{"formula": "Sr₆AsP₃", "sg": "Cm, no. 8", "xc": "PET-MAD-S 1.6 (machine-learned potential)", "remark": "doubtful: it relaxed to a cell whose proportions differ from the given one's by over 8%", "S-wave velocity of the polycrystalline material [km s⁻¹]": 2.198, "elastic Debye temperature θD [K]": 230.1}